Computed values

PBEsol run on AgGaTe2 in I-42d finished: lattice constant a = 6.284 angstrom, c-axis lattice parameter = 12.13 angstrom, density = 6.002 g/cm3, average nearest-neighbor distance ⟨d_NN⟩ = 2.665 angstrom, shortest interatomic distance = 2.638 angstrom; vs experiment: a = 6.301, c = 11.96 Å (chalcopyrite, 298 K), density 6.05 g/cm³ (chalcopyrite, X-ray)
PBEsol run on Cd5Se4Te in Cm, Ag substituting for Cd (next to 4 Se), 1 in 15 finished: lattice constant a = 7.534 angstrom, unit cell dimension b = 21.76 angstrom, c-axis lattice parameter = 4.338 angstrom, average nearest-neighbor distance at the 4-coordinate dopant site = 2.591 angstrom, change in average atomic volume = -0.843 %